r2SCAN molecular dynamics run on Si(100)-(2×1), with one H on each dimer atom, after adding 5.1 HF per nm², one impact of a neutral 25 eV Ar atom, incident along the normal, on a line that passes 1.55 Å from F 0.4 Å above the top and 1.44 Å from Si 0.5 Å below the top, slab at 0 K (remark: one trajectory, not a mean) finished: greatest depth of the Ar (below the host's highest atom, negative above it) = 4.22 Å, closest approach of the projectile to any F atom = 1.91 Å, closest approach of the projectile to any H atom = 2.04 Å, closest approach of the projectile to any Si atom = 1.87 Å, greatest recoil energy of any of the slab's Si atoms = 3.01 eV, greatest recoil energy of any of the slab's H atoms = 1.23 eV
r2SCAN molecular dynamics run on W(110) without adsorbates, one impact of a neutral 50 eV Ar atom, incident at 55° from the normal, on a line that passes 1.28 Å from W at the top and 1.59 Å from W at the top, slab at 0 K (remark: one trajectory, not a mean) finished: greatest depth of the Ar (below the host's highest atom, negative above it) = -1.47 Å, closest approach of the projectile to any W atom = 1.63 Å, greatest recoil energy of any of the slab's W atoms = 3.98 eV
r2SCAN molecular dynamics run on monolayer of WS2, one impact of a neutral 15 eV Ar atom, incident along the normal, aimed at a point 0.1 Å from the highest atom, which is S, on a line that passes 0.10 Å from S at the top and 1.73 Å from W 1.6 Å below the top, slab at 0 K (remark: one trajectory, not a mean) finished: greatest depth of the Ar (below the host's highest atom, negative above it) = -1.25 Å, closest approach of the projectile to any S atom = 1.80 Å, closest approach of the projectile to any W atom = 3.29 Å, greatest recoil energy of any of the slab's S atoms = 5.25 eV, greatest recoil energy of any of the slab's W atoms = 1.64 eV